Simulation summary

formula  space group  theory  calculated band gap [eV]
Rh2CuAgO4  P-3m1  r2SCAN+U  0.75